{"formula": "EuCdZnP2", "sg": "P3m1, #156", "case": "+1.5% (11-20) biaxial strain", "xc": "MACE-MPA-0 (machine-learned potential)", "E(ε) − E(0) [meV/atom]": 3.281, "mean biaxial stress (tension positive) [GPa]": 1.581}
{"formula": "ZrTa2", "sg": "I4/mmm, #139", "case": "uniaxial [001] strain of +3%, laterally clamped", "xc": "PET-MAD-S 1.6 (machine-learned potential)", "E(ε) − E(0) [meV/atom]": 6.769, "tension-positive uniaxial stress [GPa]": 3.682}
{"formula": "rhombohedral Ba2BiTaO6", "case": "(10-10)-plane biaxial strain: +2.4%, cell clamped out of plane", "xc": "DFT (PBE)", "remark": "doubtful: the cells may differ in a second way, such as a distortion that only some of them made, so their differences needn't come from the stated change", "E(ε) − E(0) [meV/atom]": 14.08, "mean biaxial stress (tension positive) [GPa]": 5.653}
{"formula": "MgGeN2", "sg": "P3m1, #156", "case": "+2% (0001) biaxial strain", "xc": "DFT (PBEsol)", "E(ε) − E(0) [meV/atom]": 8.721, "mean biaxial stress (tension positive) [GPa]": 5.732}
{"formula": "CoCuAl2", "sg": "P4/mmm, #123", "case": "uniaxial [001] strain of +3%, laterally clamped", "xc": "MACE-MPA-0 (machine-learned potential)", "E(ε) − E(0) [meV/atom]": 5.951, "tension-positive uniaxial stress [GPa]": 4.880}
{"formula": "ordered Mg0.5Zn0.5O", "sg": "P-4m2, #115", "case": "(110)-plane biaxial strain: -2.4%, cell clamped out of plane", "xc": "PET-OMat-S (machine-learned potential)", "E(ε) − E(0) [meV/atom]": 11.88, "mean biaxial stress (tension positive) [GPa]": -6.758}
{"formula": "orthorhombic Sb2Se3", "case": "-2.25% (100) biaxial strain", "xc": "r2SCAN+D3(BJ)", "E(ε) − E(0) [meV/atom]": 6.822, "mean biaxial stress (tension positive) [GPa]": -1.761}
{"formula": "WMo2C3", "sg": "P-6m2, #187", "case": "uniaxially strained by -1% along [1-100]", "xc": "PET-MAD-S 1.6 (machine-learned potential)", "E(ε) − E(0) [meV/atom]": 1.500, "tension-positive uniaxial stress [GPa]": -4.555}
{"formula": "TaW6", "sg": "C2/m, #12", "case": "-2.4% (001) biaxial strain", "xc": "DFT (PBEsol)", "E(ε) − E(0) [meV/atom]": 33.65, "mean biaxial stress (tension positive) [GPa]": -14.35}
{"formula": "BaAg2ZrTe4", "sg": "Cmm2, #35", "case": "uniaxial [100] strain of +3%, laterally clamped", "xc": "SevenNet-l3i5 (machine-learned potential)", "E(ε) − E(0) [meV/atom]": 3.060, "tension-positive uniaxial stress [GPa]": 0.955}
{"formula": "NaCl-type SnSb", "case": "uniaxially strained by +1% along [111]", "xc": "DFT-LDA", "E(ε) − E(0) [meV/atom]": 0.366, "tension-positive uniaxial stress [GPa]": 0.405}
{"formula": "SnGeS4", "sg": "I-4", "case": "+2.4% uniaxial strain along [100], other dimensions held", "xc": "DFT (PBEsol)", "E(ε) − E(0) [meV/atom]": 1.126, "tension-positive uniaxial stress [GPa]": 0.703}